Formula & System & Functional & Remark & Result \\
\hline
clean (0001) facet of Ru & reaction CoCp2 → C10H9Co* + H* (by C-H scission; CoCp2 = bis(cyclopentadienyl)cobalt) at a full inhibitor layer of aniline (bound by aniline → C6H6N* + ½ H2; 1.9 per nm²), 1.57 nm² cell & r2SCAN+rVV10 & - & reacting C-H distance at the transition state 1.41 angstrom; reacting H-Ru distance at the transition state 1.68 angstrom; reacting C-Ru distance at the transition state 2.09 angstrom \\
bare W(110) & reaction Ta(NtBu)(NMe2)3 → C10H26N4Ta* + H* (by C-H scission; Ta(NtBu)(NMe2)3 = (tert-butylimido)tris(dimethylamido)tantalum) at a full inhibitor layer of aniline (bound by aniline → C6H6N* + ½ H2; 2.7 per nm²), 1.48 nm² cell & r2SCAN+rVV10 & an unconfirmed saddle; the inhibitors move aside, over an unknown barrier & reacting C-H distance at the transition state 1.87 angstrom; reacting H-W distance at the transition state 1.89 angstrom; reacting C-W distance at the transition state 3.13 angstrom \\
clean (100) facet of Cu & reaction Hf(NMe2)4 → C8H23HfN4* + H* (by C-H scission; Hf(NMe2)4 = tetrakis(dimethylamido)hafnium) at a full inhibitor layer of butanethiol (bound by BuSH → C4H9S* + ½ H2; 5.9 per nm²), less one molecule per cell,, 1.01 nm² cell & r2SCAN+rVV10 & the reference layer relaxed to a lower form & reacting C-H distance at the transition state 2.27 angstrom; reacting H-Cu distance at the transition state 1.61 angstrom; reacting C-Cu distance at the transition state 3.73 angstrom \\
clean (111) facet of Ir & reaction Ru(tmm)(CO)3 → C7H5O3Ru* + H* (by C-H scission; Ru(tmm)(CO)3 = tricarbonyl(trimethylenemethane)ruthenium) at a full inhibitor layer of aniline (bound by aniline → aniline*; 1.3 per nm²), 1.59 nm² cell & r2SCAN+rVV10 & other bonds change too & reacting C-H distance at the transition state 1.43 angstrom; reacting H-Ir distance at the transition state 1.66 angstrom; reacting C-Ir distance at the transition state 2.19 angstrom \\
(2×1)-O/Mo(110) with 1/2 ML of O at 3-fold sites & reaction Hf(NMe2)4 → C8H23HfN4* + H* (by C-H scission, on the surface's metal atoms; Hf(NMe2)4 = tetrakis(dimethylamido)hafnium) at a full inhibitor layer of butanethiol (bound by BuSH → C4H9S* + ½ H2; 5.0 per nm²), less one molecule per cell,, 1.82 nm² cell & r2SCAN+rVV10 & an unconfirmed saddle; the inhibitors move aside, over an unknown barrier; the reference layer relaxed to a lower form & reacting C-H distance at the transition state 1.79 angstrom; reacting H-Mo distance at the transition state 2.28 angstrom; reacting C-Mo distance at the transition state 3.74 angstrom \\
bare NiSi(010), in the setting Pnma, whose b is the shortest axis & reaction Hf(NMe2)4 → C8H23HfN4* + H* (by C-H scission; Hf(NMe2)4 = tetrakis(dimethylamido)hafnium) at a full inhibitor layer of aniline (bound by aniline → C6H6N* + H*; 2.7 per nm²), less one molecule per cell,, 1.13 nm² cell & r2SCAN+rVV10 & an unconfirmed saddle; the slab has a lower form & reacting C-H distance at the transition state 1.63 angstrom; reacting H-Ni distance at the transition state 1.51 angstrom; reacting C-Si distance at the transition state 2.57 angstrom \\
bare Co(0001) & reaction Ru(tmm)(CO)3 → C7H5O3Ru* + H* (by C-H scission; Ru(tmm)(CO)3 = tricarbonyl(trimethylenemethane)ruthenium) at a full inhibitor layer of butanal (bound by butanal → C4H7O* + ½ H2; 6.1 per nm²), less one molecule per cell,, 1.47 nm² cell & r2SCAN+rVV10 & an unconfirmed saddle; the inhibitors move aside, over an unknown barrier; the reference layer relaxed to a lower form & reacting C-H distance at the transition state 1.78 angstrom; reacting H-Co distance at the transition state 1.51 angstrom; reacting C-Co distance at the transition state 1.94 angstrom \\
bare NiAl(110) & reaction Ru(EtCp)2 → C14H17Ru* + H* (by C-H scission; Ru(EtCp)2 = bis(ethylcyclopentadienyl)ruthenium) at a full inhibitor layer of aniline (bound by aniline → C6H6N* + ½ H2; 4.3 per nm²), less one molecule per cell,, 0.92 nm² cell & r2SCAN+rVV10 & - & reacting C-H distance at the transition state 1.68 angstrom; reacting H-Al distance at the transition state 1.81 angstrom; reacting C-Al distance at the transition state 2.27 angstrom \\
bare c-TaN(100) (distorted) & reaction Hf(NMe2)4 → C8H23HfN4* + H* (by C-H scission, on the surface's metal atoms; Hf(NMe2)4 = tetrakis(dimethylamido)hafnium) at a full inhibitor layer of 3-hexyne (bound by hexyne → C6H9* + ½ H2; 3.2 per nm²), less one molecule per cell,, 1.54 nm² cell & r2SCAN+rVV10 & an unconfirmed saddle; its electronic state is in doubt; the ideal slab's distortion is peculiar to this cell & reacting C-H distance at the transition state 2.14 angstrom; reacting H-Ta distance at the transition state 1.85 angstrom; reacting C-Ta distance at the transition state 3.65 angstrom \\
clean (111) facet of Pt & reaction Hf(NMe2)4 → C8H23HfN4* + H* (by C-H scission; Hf(NMe2)4 = tetrakis(dimethylamido)hafnium) at a full inhibitor layer of acetic acid (bound by AcOH → C2H3O2* + ½ H2; 7.2 per nm²), 1.67 nm² cell & r2SCAN+rVV10 & an inhibitor lifts off the surface, over an unknown barrier; an unconfirmed saddle; includes a rearrangement of the surface; the inhibitors move aside, over an unknown barrier & reacting C-H distance at the transition state 1.38 angstrom; reacting H-Pt distance at the transition state 3.28 angstrom; reacting C-Pt distance at the transition state 3.10 angstrom \\